r2SCAN molecular dynamics predicts that the recoil ejection of Cl from the surface of clean Ge(100)-p(2×2) buckled-dimer surface after addition of 0.8 HCl per nm² (PKA: outermost Cl with 1 Cl–Ge bond to the surface, E_PKA = 4.011 eV, direction: outward normal, cell: 1.28 nm², temperature: 0 K, one trajectory) has a magnetic moment within the Cl's atomic spheres (at 13.13 fs) of 0.00 μB, a magnetic moment within the Cl's atomic spheres (at 24.12 fs) of 0.00 μB, a magnetic moment within the Cl's atomic spheres (at 41.72 fs) of 0.00 μB, a magnetic moment within the Cl's atomic spheres (at 61.52 fs) of 0.35 μB and a magnetic moment within the Cl's atomic spheres (at 83.52 fs) of 0.40 μB.